crystal	system	theory	remark	net s spin on the atom (in its PAW sphere) [electrons]	net p spin on the atom (in its PAW sphere) [electrons]
amorphous-phase InGaZnO₄	O atom (neighbours Ga at 1.84 Å (which has 4 O), Ga at 1.90 Å (4 O), In at 2.24 Å (4 O); 3.72 Å from the defect) at an O vacancy holding one H (charge 0; as H on metal; the missing O was bonded to 3 In and 1 Zn; nearest metals Zn at 1.8 Å, In at 1.9 Å, In at 2.3 Å, In at 2.3 Å and Ga at 3.5 Å)	DFT (r2SCAN)	a learned potential made the glass; it may ionize in a larger cell; this form is never the stable one in HSE06	0.007	0.028